Computed values

## monoclinic MnAu6Li (space group C2/m, monoclinic)
MACE-MPA-0 (machine-learned potential) results
remark: without LO-TO splitting
highest zone-center phonon: 273 cm⁻¹

## triclinic C36H30Se6 (space group P-1, triclinic)
r2SCAN+D3(BJ) results
volume: 11.1 Å³ per atom